First-principles data

When a sheet of tetragonal NbSiSe [P4/nmm, No. 129] (1-layer slab) is calculated with HISS+SOC (remark: doubtful), the work function is 4.7 eV.